First-principles data

| Crystal | Case | Theory | Remark | Result |
|---|---|---|---|---|
| gas-phase reaction WBr4 → WBr3 + Br | - | a collision-limit estimate on ωB97M(2)//PBE0-D3(BJ) with Lindemann falloff | not checked against measurements | common logarithm of an upper bound to k in s⁻¹ at 300 °C, N₂ bath gas at 100 Pa -12.7 |
| non-crystalline HfO₂ with 6.7 surface OH groups per square nanometer | reaction OH* + EtSH → SEt* + H2O (EtSH = ethanethiol), in-plane cell area 1.19 nm², pressure of the gas 10 Pa | transition-state theory on r²SCAN+rVV10 | this method missed its lab check on sticking probabilities; an approximate top, which may be no true saddle; one patch of a glass that a learned potential made | log10 of net reaction events per site per second at 150 °C, disregarding competing reactions 1.5; log10 of net reaction events per site per second at 250 °C, disregarding competing reactions 1.9; log10 of net reaction events per site per second at 350 °C, disregarding competing reactions 2.2; log10 of net reaction events per site per second at 450 °C, disregarding competing reactions 2.4 |